Simulation summary

Q: What does rev-vdW-DF2 give for crystalline Ni(C6H14NO)2, with C6H14NO given by the SMILES CN(C)C(C)(C)C[O-] (molecular crystal, space group Pbca, 4 formula units per primitive cell) (remark: this method missed its lab check on differences between like compounds; melting and decomposition are ignored; this method overstates metal-organics' vapor pressures, on average over tenfold; this functional's sublimation energies depend on the pseudopotentials)?
A: The decadic logarithm of the saturation pressure p_sat in Pa at 125 °C is 0.4.

Task: estimate the harmonic transition-state theory on optB88-vdW//rev-vdW-DF2 result for the reaction HI* → H* + I* on Ru/Si-terminated CsCl-type RuSi(110) precovered with 5.1 I per nm² (0.97 nm² cell) (remark: the same calculation in rev-vdW-DF2 missed its lab check on clean surfaces' barriers; any barrier to entering the layer is left out).
Answer: log10 of the probability of reaction per impinging gas molecule at 300 °C, provided the layer does not block it -0.2

Q: What does harmonic transition-state theory on rev-vdW-DF2 give for the reaction Al(C2H5)(Cp)* → Al(Cp)* + C2H5* on Al/Ir-terminated IrAl(110) (remark: this method missed its lab check on barriers; an adsorbate's ring lies on the surface, and has nearly left its metal; the barrier may be far too high, as the top wasn't joined to the reactant; no saddle, as the path falls straight to the products)?
A: The log10 of the forward rate coefficient in s⁻¹ at 200 °C is -0.3, the log10 of the forward rate coefficient in s⁻¹ at 300 °C is 2.2 and the log10 of the forward rate coefficient in s⁻¹ at 400 °C is 4.0.

Q: What does ωB97M-V/SMD//B3LYP-D4 give for the intermediate in the aqueous cleavage of the Si-Si bond of SiF-Si at a corner of a ten-atom cage cut from silicon and capped with H, as on a (111) face (a cluster model of silicon) by OH⁻ with N(CH3)4⁺ (3 further explicit waters, etchant at 1 mol/L, its parts already together, associative path; at this point: adduct)?
A: The Wiberg index of the scissile Si–Si bond to the leaving group is 0.91, the intrinsic atomic orbital partial charge on the central silicon atom is 0.81 e, the charge of the departing Si atom in the intrinsic atomic orbital basis is 0.14 e and the Wiberg bond index (WBI) for the new Si-O bond is 0.66.

Q: What does r2SCAN meta-GGA give for Al at the coincidence interface of Ir(111) with TiN(001) (one solute atom per 1.02 nm², matched at 16:11 surface cells, rotated by 4.3°, TiN strained by 3.6% and 0.3%) (remark: not checked against measurements; an idealized interface, with no sites tried inside the TiN)?
A: The segregation energy at the most stable site, relative to a substitutional site in bulk Ir (negative = favorable segregation) is -0.17 eV.

Q: What does HSE06 hybrid DFT give for near-interfacial V_O defect with one F atom added, a-HfO2 on a-InGa3Zn2O8 (0.2 Å into the amorphous HfO2 from interface 1) (remark: one site in one model; includes a wider rearrangement of the stack; a lower structure may be missing; not checked against measurements)?
A: The F binding energy relative to interstitial F 4.0 Å into a-HfO2, positive if bound, EF at the VBM of a-InGa3Zn2O8 is 0.70 eV and the binding energy (positive if bound) relative to interstitial F 4.0 Å into the amorphous HfO2, Fermi level at mid-gap of amorphous InGa3Zn2O8 is 0.70 eV.

Task: estimate the r2SCAN+rVV10 result for a free-standing (111) slab of polar orthorhombic (Pca21) HfO2 with 6 cation layers (polar axis c, 1×2 cell, with 2 × (OH⁻ added on the positive face and H⁺ added on the negative face), doped with 2 La for Hf and 1 O vacancy per 90 Å² cell, dopants in the outermost cation layer at the polarization's positive face) (remark: not checked against measurements).
Answer: average effective coordination number (ECN) of lanthanum atoms 6.15, mean distance from La to its bonded neighbours 2.438 Å, average Bader charge on the lanthanum atoms 2.19 e, shortest interatomic distance d(La–La) 7.22 Å, minimum La–oxygen vacancy separation 3.48 Å and average bond vector change in regions remote from the dopants 0.00 Å

Task: estimate the r2SCAN+rVV10 with PBEsol's Born charges and ε∞ result for perovskite-phase BaTiO3 with Nd occupying 2 of the Ba sites and Al occupying 2 of the Ti sites in 8 formula units (one quasi-random cell, stress-free, space group Cm, pseudocubic axes a ≤ b ≤ c, single domain at 0 K and fixed strain) (remark: this method missed its lab check; the cell is polar, so this may be a frozen ferroelectric's response).
Answer: mean static dielectric constant ε0 123, static relative permittivity along the a axis 237, static κ along the b axis 66.8 and static permittivity parallel to the c axis 66.8